Calculated properties

orthorhombic Mn2AlB4 (Immm, #71) by r2SCAN => density 5.09 g/cm³, energy above competing phases 53 meV/atom, cohesive energy 5.22 eV/atom, states at Fermi level 0.21 per eV per atom
Pd3Bi2Te2 (C2/m) by r2SCAN+rVV10 => density 10.01 g/cm³, energy above competing phases 38 meV/atom, cohesive energy 3.67 eV/atom, states at Fermi level 0.27 per eV per atom
monoclinic Ti2CuSi2 (C2/m, #12) by r2SCAN => density 5.06 g/cm³, energy above competing phases 33 meV/atom, cohesive energy 5.15 eV/atom, states at Fermi level 0.51 per eV per atom
monoclinic Ta4Ga2C (C2/m, #12) by r2SCAN => density 13.20 g/cm³, energy above competing phases 126 meV/atom, cohesive energy 6.82 eV/atom, states at Fermi level 0.34 per eV per atom